Calculated properties

Formula  Space group  System  Method  Remark  Result  measured
PdAu  P-6m2  -  AM05  -  near-Fermi-level density of states (DOS, window half-width ≈ 0.4 eV) 0.635 states/eV per atom  -
hcp Ni  -  -  r2SCAN meta-GGA  -  near-Fermi-level density of states (DOS, window half-width ≈ 0.4 eV) 1.562 states/eV per atom; spin polarisation of the electronic states near the Fermi level -82.25 %; maximum site-projected spin moment 0.788 μB  Ni (fcc, Fm-3m): ordered moment 0.6 μB (for Ni, 0 K, neutron diffraction)
TiMoSe2S2  P-6m2  2 + 2 superlattice  GFN1-xTB (tight binding)  doubtful: it relaxed to a cell whose proportions differ from the given one's by over 8%  mean atomic volume 18.5 Å³/atom  -
Mg3O2S  P-3m1  -  DFT (PBEsol)  -  mean atomic volume 11.9 Å³/atom  -
Li2Cu2TiS4  I-42m  (1+1) SL  PBE+rVV10L  -  mean atomic volume 18.1 Å³/atom  -
SnPbGeSi  P-4m2  (4+4) SL  DFT (PBE)  doubtful: it includes the strain energy of another functional's geometry  formation energy 0.24 eV atom⁻¹  -
Hf2CN  P4/mmm  (3+3) SL  DFT (PBE)  -  mass density 13.12 g/cm3; average nearest-neighbor distance ⟨dNN⟩ 2.262 Å; lattice parameter a 3.246 Å; unit-cell parameter c 13.80 Å; mean interatomic distance between nitrogen and its 6 nearest neighbouring atoms 2.301 Å; mean interatomic distance between carbon and its 6 nearest neighbouring atoms 2.294 Å  -
CoPtNi2Cu2  P3m1  (2+2) SL  PET-OMat-S (machine-learned potential)  -  mean atomic volume 12.2 Å³/atom  -
MnP-type PdGe  Pnma  -  rVV10  -  near-Fermi-level density of states (DOS, window half-width ≈ 0.4 eV) 0.283 states/eV per atom  -
ZrTiMo2N4  Pmm2  2 + 2 superlattice  DFT (PBE)  doubtful: it includes the strain energy of another functional's geometry  formation energy -0.87 eV atom⁻¹  -
K4Cl2IBr  P2/m  (1+1) SL  r2SCAN meta-GGA  -  calculated Eg 4.81 eV  -
cubic perovskite LaTiO3  -  -  DFT (PBEsol)  -  near-Fermi-level density of states (DOS, window half-width ≈ 0.4 eV) 0.434 states/eV per atom  -